* tetragonal Al1 Na1 Te4 Zn2 (I-4, tetragonal): r2SCAN volume 31.2 Å^3/atom